DFT results

crystal & symmetry & system & functional & remark & result \\
\hline
zinc-blende SiC & - & substitutional N impurity at the C site neighboring a substitutional B impurity at the C site, 3C polytype, charge +1, spin 1/2, about Cs symmetry, nucleus: C with 4 Si at 1.89 to 1.90 Å, 3.07 Å from the atom with the most spin, mean of 2 alike & DD-PBE0 on HSE06 geometries & - & ¹³C isotropic hyperfine parameter a_iso 15.2 MHz; b(¹³C) (where A∥ = a + 2b) 8.77 MHz; integrated spin magnetization in the atom's Voronoi volume 0.081 electrons \\
RhAl & Pm-3m & Mn on Rh's site & r2SCAN & not checked against measurements & dissolution energy of Mn with elemental bulk Mn and Rh as reference states 1.93 eV \\
rutile SnO2 & P42/mnm & V migration by the interstitial mechanism, path: the lowest for long-range travel along one line, charge +3 & PBEsol & the supercell may bias an open shell's anisotropy; not checked against measurements & minimum eigenvalue of ΔPij = Pij(saddle) − ⟨Pij(ground state)⟩, averaged over orientations, P being the elastic dipole tensor (positive for expansion) 4.8 eV; middle eigenvalue of ΔP = P_saddle − ⟨P_ground state⟩, with ⟨ ⟩ the average over orientations (positive for lattice expansion) 4.8 eV; highest principal value of the activation elastic dipole tensor (saddle point minus orientation-averaged ground state, positive for expansion) 5.1 eV \\
free-standing ZrO2 slab (parent phase: polar orthorhombic Pca21, orientation: (001), cation layers: 6) & - & polar c axis, 1 × 2 in-plane cell, 2 OH⁻/H⁺ pairs (OH⁻ added to the positive face, H⁺ to the negative face), 1 substitutional Y_Zr and 1 interstitial H per 53 Å² cell, dopants at the negative face in its outermost cation layer & one-shot HSE06 on r2SCAN+rVV10 orbitals and geometries & the same calculation in r2SCAN+rVV10 missed its lab check & segregation energy relative to the middle of the film (negative = favorable) -1.292 eV per Y \\
amorphous In-Ga oxide (In:Ga = 2:1) & - & In atom (bonded to 6 O at 2.13 to 2.37 Å), defect-free, quenched sample 5 & LAK on r2SCAN geometries & such values missed their lab check, which had only other elements; a learned potential made the glass & ¹¹⁵In nuclear quadrupole coupling constant (C_Q) 220 MHz \\
Y,V-codoped polar orthorhombic HfO2 (Pca2₁) with 9.38% Y and 9.38% V on the cation sites & - & σ = 0, Hf26Y3V3O64 SQS (one configuration), monodomain, direction 1 = longest axis, direction 3 = +P defined from the fluorite structure & HSE06 & not checked against measurements; the polar phase is strongly distorted; uncertain, as one strain is very soft & piezoelectric charge coefficient (d33) -12.9 pm/V; piezoelectric charge coefficient (d31) -24.1 pm/V; piezoelectric charge coefficient (d32) -1.1 pm/V; piezoelectric charge coefficient (d15) -229.0 pm/V; piezoelectric charge coefficient (d24) 8.6 pm/V \\
(101)-oriented alpha-cristobalite SiO2 with 4.9 Q3 Si-OH surface sites per nm² & - & band of the O-H stretch of hydrogen-bonded OH bonded to Si (the higher in wavenumber of 2 such; one mode per cell) at the reacting site before the step Zr-O-H* + HfCl4 → Zr-O-HfCl3* + HCl (earlier: ZrCl4 binds at O-H and loses Cl as HCl, then H2O replaces the grafted group's Cl with OH, releasing HCl (three times)), cell covering 1.6 square nanometres & PBEsol & such values missed their lab check in r2SCAN+rVV10 & wave number (harmonic) 3115 1/cm \\
IrCp(CO)2 adsorbed on Ir(211) precovered with 7.7 O per nm² & - & 1.82 nm² of surface per periodic cell & RPBE//rev-vdW-DF2 & the same calculation in rev-vdW-DF2 missed its lab check on clean surfaces; an adsorbed state may be short-lived & adsorption energy ΔE_ads (exothermic negative) 0.78 eV \\
(111)-oriented rocksalt-TaN/fcc-Rh heterointerface with N termination on the TaN side & - & bottom layer named first, 3:4 surface-cell coincidence, residual strain ≤ 0.1%, close-packed rows at 30° to those of the preceding crystal & r2SCAN & an idealized interface; a layer is distorted or partly rebuilt & interlayer spacing (between the lower TaN and the upper Rh) 2.75 Å; shortest N–Rh distance across the interface between the lower TaN and upper Rh slabs 3.19 Å \\
Br-terminated Ge(100)-(2×1) (one Br per dimer atom) & - & etch step (*Ge)2(*GeBr)GeBr + H(g) → (*Ge)(*GeBr)GeHBr + *Ge• (H• breaking the Ge-Ge back bond), computational cell spanning 1.28 nm² in the surface plane & HSE06-D3(BJ)//r2SCAN+rVV10 & not checked against measurements & binding energy of the reactant to the surface (negative if bound) -0.03 eV; reaction energy from separated reactants to product -0.84 eV \\
Mg/Ge co-doped zinc-blende AlN (16.7% Mg and 16.7% Ge, as fractions of cation sites) & - & zero pressure, one Al32Mg8Ge8N48 SQS & r2SCAN & not checked against measurements & cell parameter a 4.431 Å \\
hydroxylated (-111) face of monoclinic-phase HfO2 with singly coordinated OH at 2.3 nm⁻² and bridging OH at 2.3 nm⁻² & - & band of the bend of OH bonded to two Hf (the highest in wavenumber of 5 such; one mode per cell) at the reacting site before the step O-H* + RuCp2 → O-Ru(C5H5)* + CpH, cell covering 1.3 square nanometres & r2SCAN+rVV10 & such values missed their lab check in r2SCAN+rVV10 & wave number (harmonic) 1083 1/cm; harmonic band position after H → D exchange 786 1/cm \\